Calculated properties

Formula & Space group & System & measured & Functional & WF [eV] \\
\hline
Sc3PdAl3Si2 & P-62m & (10-10) surface & - & r2SCAN+rVV10 & 3.37 \\
face-centered cubic Sr(331) surface & - & - & Sr (Fm-3m): work function 2.7 eV (approximate value, photoelectric) & r2SCAN meta-GGA & 2.59 \\
Sc5Si4 & Pnma & (100) surface & - & r2SCAN meta-GGA & 3.56 \\
CoSn$_2$(10$\bar{1}$) surface & No. 12 & - & - & r2SCAN meta-GGA & 4.35 \\
γ-Ti$_3$O$_5$(001) surface & - & - & - & r2SCAN+rVV10 & 3.85 \\
Ti3SiO & Cmcm & (010) surface & - & r2SCAN meta-GGA & 3.76 \\
BiInS$_2$(101) surface & No. 11 & - & - & r2SCAN+rVV10 & 4.85 \\
GaTi$_3$N$_4$(110) surface & No. 221 & - & - & r2SCAN+rVV10 & 3.48 \\